H-terminated Si(110), reaction GeH4(g) + H* → GeH3* + H2(g) (exchange with a surface group; the molecule's Ge atom gives one of its own H atoms to the leaving group, and takes the surface's) at a surface Si atom, 1.25 nm² slab cell
functional: r2SCAN+rVV10
bond distance of the new Ge-Si bond in the product state: 2.39 Å
bond distance of the new Ge-H bond in the product state: 1.52 Å

monoclinic ZrO2 (P21/c) alloyed with Ca and W at 6.25% and 6.25% of the metal sites, respectively, stress-free, Zr28Ca2W2O64 SQS supercell, one configuration
functional: PBEsol
remark: not checked against measurements
one third of the trace of the optical dielectric tensor: 5.38

4H-carborundum, native Si interstitial, net magnetization 0 μB (q = +4), 1 μB (q = +3), metastable geometry for q = +3
functional: HISS
remark: one charge is never the lowest (negative U); an unsure charge correction; such values missed their lab check
Franck–Condon relaxation energy in charge state +4 after a vertical transition from charge state +3: 0.38 eV
HR factor, q = +4, starting at the q = +3 geometry: 4.9
effective phonon frequency ħΩ for charge state +4 in the +4/+3 configuration coordinate diagram: 71 meV
Franck–Condon relaxation energy in charge state +3 after a vertical transition from charge state +4: 0.27 eV
HR factor, q = +3, starting at the q = +4 geometry: 3.8
effective phonon frequency ħΩ for charge state +3 in the +4/+3 configuration coordinate diagram: 59 meV

dissociative electron attachment to gas-phase RuI producing Ru⁻ and I
functional: ωB97M-V//ωB97X-D3(BJ)
remark: not checked against measurements; includes a large, rough spin-orbit shift; an atom's spin-orbit lowering may be too small
thermochemical threshold at 0 K: 1.77 eV

silanol-terminated alpha-quartz SiO2 (0001) surface, 9.7 OH nm⁻², all geminal, etch step (*O)2SiF2 + HCl(g) → (*O)SiClF2 + *OH (HCl breaking the Si-O back bond), lateral cell area of 1.44 nm²
functional: r2SCAN+rVV10
zero-point energy correction to the pre-reaction adsorption energy: 0.06 eV
ΔZPE of reaction (separated reactants → product): 0.12 eV

scission of SiF2I2* into SiFI2* and F* on the (011) face of IrSi terminated by Si (axes b < a < c)
functional: RPBE//rev-vdW-DF2
remark: not checked against measurements
energy change of the surface reaction, each species adsorbed on its own: -1.63 eV

AlCl2 adsorbate on the Al/Ir-terminated IrAl(110) facet
functional: optB88-vdW//rev-vdW-DF2
remark: the same calculation in rev-vdW-DF2 missed its lab check
formation energy with Al(s), HCl(g) and H2(g) as reference states: -4.29 eV

amorphous InGaZnO4, Ga atom (bonded to 5 O; to 4 O without the defect; 3.28 Å from the defect) at an O vacancy (charge +2; the missing O was bonded to 2 Ga and 1 Zn; nearest metals Zn at 1.6 Å, Ga at 2.3 Å, Ga at 2.3 Å, Ga at 2.6 Å and Ga at 3.2 Å)
functional: HSE06 on r2SCAN geometries
remark: such values missed their lab check; a learned potential made the glass
⁷¹Ga quadrupolar coupling constant C_Q: -12.2 MHz